formula  system  method  remark  result
Pca2_1 Hf₀.₅Zr₀.₅O₂ (001) slab in vacuum (6 cation layers)  polar axis c, Hf and Zr in alternate planes, with 1 × (O added as a peroxide) on each face per 26 Å² cell, faces named by its polarization as cut  HSE06 on r2SCAN+rVV10 geometries  not checked against measurements; the film left that phase as it relaxed, and what it became depends on the search; the k-mesh can miss a band edge  ionization energy (IE) of the surface toward which the polarization points 7.90 eV; IP (P⁻ surface) 7.90 eV; electron affinity χ of the positively poled surface 2.77 eV; electron affinity (negative polarization face) 2.77 eV; calculated energy band gap (counting any surface states) 5.13 eV
m-ZrO₂ (011) slab in vacuum (P21/c, 8 cation layers)  H₂O coverage of 3 per 38 Å² on each side  r2SCAN+rVV10  the same calculation in HSE06 missed its lab check; sensitive to the arrangement of H; the k-mesh can miss a band edge  E_vac − E_VBM(bulk) averaged over both surfaces 5.98 eV
Pca2_1 HfO₂ (010) slab in vacuum (6 cation layers)  c as the polar axis, biaxial strain of +1.5%, no adsorbates  one-shot HSE06 on r2SCAN+rVV10 orbitals and geometries  not checked against measurements; it may have no barrier to the lower form; only metastable; the k-mesh can miss a band edge  energy from the valence band maximum to the vacuum level (average of both surfaces) 8.18 eV; average electron affinity (EA) of the top and bottom surfaces 2.77 eV; calculated energy band gap (counting any surface states) 5.40 eV